First-principles data

formula, space group, system, theory, remark, largest spin moment on one atom [μB]
Au10 Ni1 O12 Pb3, C2, -, PBE+U, -, 1.780
Al2 Fe1 La3 O9, P4/mmm, at 8 GPa, DFT (PBEsol), "doubtful: the k-mesh, or the interpolation on it, may be too coarse", 2.103